First-principles data

r2SCAN gives KNaTlAlF6 (F-43m) a magnetic moment per atom of 0.00 μB/atom.

PBEsol predicts that hexagonal Pb$_{2}$Nb$_{3}$Ti$_{3}$B (P$\bar{6}$2m) has a magnetic moment per atom of 0.00 μB/atom.

r2SCAN gives BaYScTe4 (Pnma) a magnetic moment per atom of 0.00 μB/atom.

r2SCAN predicts that orthorhombic Sc$_{3}$CsO$_{5}$ (Amm2) has a magnetic moment per atom of 0.00 μB/atom.

r2SCAN gives tetragonal HfSc$_{2}$N$_{3}$ (I4/mmm) a magnetic moment per atom of 0.00 μB/atom.

r2SCAN gives cubic Zn$_{12}$Sr (Fm$\bar{3}$c) a magnetic moment per atom of 0.00 μB/atom.

r2SCAN gives monoclinic NbNaSiO$_{5}$ (P2$_{1}$/c) a magnetic moment per atom of 0.00 μB/atom.

r2SCAN predicts that tetragonal Mn$_{4}$GeAs (P4mm) has a magnetic moment per atom of 0.00 μB/atom.